When the reaction toluidine → C7H8N* + H* (by C-H scission; toluidine = p-toluidine) on Mo (110), bare (supercell area of 1.12 nm²) is calculated with r2SCAN+rVV10, the transition-state Bader charge of the reacting C atom is -0.13 e and the transition-state Bader charge of the reacting H atom is -0.21 e.

We ran r2SCAN+rVV10 on the reaction AlMe3 → C3H8Al* + H* (by C-H scission; AlMe3 = trimethylaluminium) at a full inhibitor layer of bis(dimethylamino)dimethylsilane (bound by SiMe2(NMe2)2 → SiC6H17N2* + ½ H2; 1.9 per nm²) on bare Ru(0001) (1.57 nm² cell) (remark: an unconfirmed saddle; other bonds change too; the inhibitors move aside, over an unknown barrier) and found that its transition-state Bader charge of the reacting C atom is -0.48 e and its transition-state Bader charge of the reacting H atom is -0.05 e.

When the reaction HfCp(OMe)3 → HfC8H12O3* + H* + H* (in which further bonds part too; HfCp(OMe)3 = (cyclopentadienyl)trimethoxohafnium) on bare W(110) (1.13 nm² cell) is calculated with r2SCAN+rVV10, the transition-state Bader charge of the reacting C atom is -0.49 e and the transition-state Bader charge of the reacting H atom is -0.10 e.